Calculated properties

formula, theory, valence offset (film less substrate) [eV], conduction offset (film less substrate) [eV]
I-42d ZnSnP2(110) on Pm-3m SrTiO3(110), r²SCAN+rVV10 with HSE06 band edges, 2.89, 1.27
P-3m1 Ce2N2Se(01-11) on Fm-3m MgSe(100), r²SCAN+rVV10 with HSE06 band edges, -0.0242, -0.686